{"compound": "C6* (chain) → CCCCC* + C* on Ru(10-15)", "system": "chain-C6: a chain of bare carbon atoms", "method": "r2SCAN+rVV10//rev-vdW-DF2", "remark": "the same calculation in rev-vdW-DF2 missed its lab check", "activation energy (E_a) relative to the adsorbed reactant state [eV]": 1.22}
{"compound": "loss of one H atom from adsorbed CH3OH to the Mo(321) surface, leaving CH2OH* and H*", "method": "optB88-vdW//rev-vdW-DF2", "remark": "the same calculation in rev-vdW-DF2 missed its lab check", "activation energy (E_a) relative to the adsorbed reactant state [eV]": 0.75, "apparent activation energy relative to the gas-phase reactant [eV]": -0.30}
{"compound": "elementary step AlH3I* → AlH2I* + H* at the Al/Sc-terminated (111) surface of Al3Sc", "method": "optB88-vdW//rev-vdW-DF2", "remark": "the same calculation in rev-vdW-DF2 missed its lab check; a pose with a barely broken bond is lower; the saddle has no imaginary mode on a rigid slab", "activation energy (E_a) relative to the adsorbed reactant state [eV]": 0.01}
{"compound": "the reaction AlFI* → AlF* + I* on Al-terminated γ-TiAl(110)", "method": "RPBE//rev-vdW-DF2", "activation energy (E_a) relative to the adsorbed reactant state [eV]": 0.28}